RPA@r2SCAN run on RuFeP₂ (space group C2) (remark: doubtful: it includes the strain energy of another functional's geometry) finished: energy of mixing from RuP and FeP in the Immm structure = 24.48 meV/atom
DFT (PBEsol) run on FeRu3P4 (space group C2) (remark: doubtful: the cell and its end members may not have kept one structure) finished: energy of mixing from RuP and FeP in the Immm structure = 25.47 meV/atom